Simulation summary

HSE06 hybrid DFT predicts that the ruthenium germanide Ru₃Ge (P6₃/mmc, no. 194) has an atomic volume of 14 A^3/atom. r2SCAN meta-GGA predicts that the magnesium copper selenide Mg₄CuSe₅ (Immm, no. 71) has a density of electronic states g(E) within roughly 0.2 eV on either side of the Fermi level of 0.340 states/eV per atom. DFT (PBEsol) gives Zr₂NiSbP (P6₃/mmc, no. 194) an atomic volume of 18 A^3/atom. SevenNet-0 (machine-learned potential) gives the yttrium nickel silicide YNiSi (I4₁md, no. 109) a shear modulus (VRH average) of 27.60 GPa, an aggregate Young's modulus Y (VRH) of 75.84 GPa, an elastic tensor component C11 of 123.7 GPa, an elastic tensor component C12 of 78.61 GPa, an elastic tensor component C13 of 89.50 GPa and an elastic tensor component C33 of 144.9 GPa. AK13 predicts that Al₂NP (R3m, no. 160) has a photon energy at which the absorption coefficient reaches 10 μm⁻¹ of 3.473 eV, an optical reflectance for 589 nm light of 20.07 %, a refractive index n (λ = 589 nm) of 2.623, an extinction coefficient at 589 nm of 0.011, a refractive index n (λ = 193 nm) of 2.633 and an extinction coefficient at 193 nm of 2.169. SevenNet-0 (machine-learned potential) predicts that intermetallic MoSn₂ (Fddd, no. 70) has a B_0 of 108 GPa. r2SCAN meta-GGA predicts that the iron manganese oxide FeMnO₃ (P2₁/m, no. 11) has a density of electronic states g(E) within roughly 0.2 eV on either side of the Fermi level of 0.207 states/eV per atom, a spin polarization near the Fermi level of -59.96 % and a largest atomic spin magnetic moment of 3.740 μB. r2SCAN+rVV10 predicts that the tin bismuth niobium oxide Sn₂BiNbO₆ (R3, no. 146) ([11-20] axis strained uniaxially by +1.5%) has a c lattice constant of 19.59 Å, a crystallographic density D_x of 6.000 g/cm³, a mean nearest-neighbour (NN) spacing of 2.063 Å, a minimum first-shell coordination distance d_min of O of 1.982 Å, a largest O–ligand distance in the first coordination shell of 2.362 Å and an average transverse strain of -0.597 %. DFT (PBEsol) gives ordered Fe₃Ga₀.₅In₀.₅ (P4/mmm, no. 123) (remark: without LO-TO splitting) a highest-frequency Γ mode without LO–TO splitting of 289 1/cm. DFT (PBEsol) gives MgLi₂GeS₄ (I-42m, no. 121) an elastic tensor component C33 of 51.59 GPa, an elastic tensor component C44 of 21.50 GPa, a Poisson's ratio ν_H in the Hill approximation of 0.324, a polycrystalline P-wave velocity of 5.261 km/s, a transverse wave speed c_T in a polycrystalline solid of 2.683 km/s and a Debye temperature (elastic) of 328.0 K. DFT (PBEsol) gives LaSO (Cmce, no. 64) (strained +2.4% in shear between [100] and [001]) a lowest q = 0 optical phonon frequency ν_opt (minus sign if imaginary) of 64.24 1/cm, a direction-averaged optical dielectric constant of 6.072 and a long-wavelength refractive index n_∞ averaged over polarisation directions of 2.464. SCAN gives the nickel platinum silicide NiPtSi₂ (Pmn2₁, no. 31) a density of electronic states g(E) within roughly 0.2 eV on either side of the Fermi level of 0.251 states/eV per atom.